Calculated properties

Calculations on YCo3P2 [P6/mmm] with r2SCAN yield a largest atomic moment of 0.69 μB, a magnetisation of 0.00 T, a size of the spin polarisation at Fermi level of 0.0 % and a lead of parallel spins over the best other order of -32 meV per magnetic atom.